Within LAK with a full core hole on r2SCAN geometries, an O atom (of a hydroxyl; neighbours Zn at 1.97 Å (which has 4 O), In at 2.14 Å (5 O); H at 0.970 Å; 0.97 Å from the defect) at interstitial H (charge +1; as a hydroxyl; nearest metals Zn at 2.5 Å, Zn at 2.5 Å, In at 2.7 Å, Ga at 2.9 Å and Zn at 3.0 Å) in amorphous In-Ga-Zn oxide (In:Ga:Zn = 1:3:6) (1 eV broadening, energy scale calibrated to ZnO's measured peak) (remark: not checked against measurements; a learned potential made the glass; the structure isn't a minimum in HSE06) is found to have an O K-edge XANES peak height (absolute cross section, peak 1 of 2) of 1.24 Mb and an absolute height of the 2nd of 2 peaks in the oxygen K-edge absorption spectrum of 0.82 Mb.